Calculated properties

r2SCAN+rVV10 run on K2PbHgCl6 (R3), Ba substituting for K (site 2 of 2), 1 in 6 (remark: doubtful: it includes the strain energy of another functional's geometry) finished: ΔE_sub = -2.12 eV
rev-vdW-DF2 run on Hf₃Zn₃N (Fd-3m, No. 227), Hf-site In, substituted fraction x = 1/12 (remark: doubtful: it includes the strain energy of another functional's geometry) finished: ΔE_sub = 2.51 eV
DFT (r2SCAN) run on chalcopyrite ZnSnAs₂ finished: bulk modulus B0 = 63 GPa
hybrid DFT (HSE06) run on Hf2CuSi4 (Cmcm), (001) surface, 9.1 Å film (remark: doubtful: it includes the strain energy of another functional's geometry) finished: E_surf = 1.98 J m-2
DFT (r2SCAN) run on Ni2Cu (C2/c), (001) surface, 4.0 Å film finished: E_surf = 1.82 J m-2
DFT (LDA) run on BiTeCl (P6₃mc, No. 186), isolated sheet, thickness 1 layer (remark: doubtful) finished: ionization energy = 6.15 eV
DFT (r2SCAN) run on Fe2MnSnN (P4/mmm), Ga substituting for Sn, 25% Ga (remark: doubtful) finished: mean density of states in a window of roughly ±0.4 eV centred on EF = 0.636 states/eV per atom, spin polarization P close to the Fermi level = -48.42 %, total spin magnetic moment of the cell = 32.6 Bohr magnetons
AM05 run on (100)-oriented MgVGe surface (P4/nmm, No. 129), 7.6 Å thick film finished: work function = 3.86 eV
DFT (r2SCAN) run on (110)-oriented Pd₈SnSb₂ surface (C2/m, No. 12), 7.8 Å thick film finished: mean density of states in a window of roughly ±0.2 eV centred on EF = 0.522 states/eV per atom
DFT (r2SCAN) run on NbGe₂ (P6₄22, No. 181) finished: lattice parameter a = 4.980 Å, c = 6.775 Å; vs measured: a = 4.967, c = 6.784 Å (CrSi2 type)
hybrid DFT (HSE06) run on (010)-oriented Hg₂Zn₂STe₃ surface (Cm, No. 8), 8.7 Å thick film finished: mean nearest-neighbour (NN) spacing = 2.521 Å, film thickness t from the outermost nuclear positions = 7.448 Å, smallest interatomic separation = 2.269 Å
mTASK run on Hg3ZnTe4 (I-42m), Cu substituting for Hg (site 1 of 2), 1 in 12 finished: theoretical widest DOS gap near the Fermi level EF = 0.442 eV, theoretical E_LUMO − E_HOMO = 0.000 eV
DFT (r2SCAN) run on (11-20)-oriented Sc₄Ag₂ZnGa surface (R-3m, No. 166), 11.8 Å thick film finished: mean density of states in a window of roughly ±0.2 eV centred on EF = 0.798 states/eV per atom
DFT (PBEsol) run on Ta₂Ni₃Zn (P6₃/mmc, No. 194), Ta-site vanadium, substituted fraction x = 1/12 finished: mean density of states in a window of roughly ±0.4 eV centred on EF = 1.060 states/eV per atom, spin polarization P close to the Fermi level = 0.62 %, total spin magnetic moment of the cell = 1.554 Bohr magnetons, largest single-site spin moment (m_max) = 1.354 Bohr magnetons
r2SCAN+rVV10 run on CoSeBr (Pmmn, No. 59), neutral Co-on-Se antisite defect, supercell size: 24 atoms finished: mean outward relaxation of the nearest neighbours around the defect = 0.083 Å, maximum host-atom displacement = 0.226 Å
hybrid DFT (HSE06) run on Hf₄Ru₇Ge₆ (Im-3m, No. 229), neutral Ru vacancy (12-fold site), supercell size: 34 atoms, reference: pure elements (remark: doubtful: it includes the strain energy of another functional's geometry) finished: ΔEf = 2.64 eV